Calculated properties

ilmenite-type calcium stannate, at a temperature of 300 K
functional: DFT (r2SCAN)
50% quantile of the κL-weighted phonon frequency distribution for a 100 nm grain size: 93 cm-1
90% quantile of the κL-weighted phonon frequency distribution for a 100 nm grain size: 234 cm-1

RbDy2CuSe4 (space group Cmcm), at 300 K
functional: r2SCAN+rVV10
50% quantile of the κL-weighted phonon frequency distribution for a 100 nm grain size: 45 cm-1
90% quantile of the κL-weighted phonon frequency distribution for a 100 nm grain size: 93 cm-1

Pt3MnSe8 (space group R-3m, #166), at a temperature of 300 K
functional: r2SCAN+rVV10
50% quantile of the κL-weighted phonon frequency distribution for a 100 nm grain size: 60 cm-1
90% quantile of the κL-weighted phonon frequency distribution for a 100 nm grain size: 105 cm-1

IrSnSrO6 (space group P-31c, #163), at a temperature of 300 K
functional: DFT (r2SCAN)
50% quantile of the κL-weighted phonon frequency distribution for a 100 nm grain size: 64 cm-1
90% quantile of the κL-weighted phonon frequency distribution for a 100 nm grain size: 149 cm-1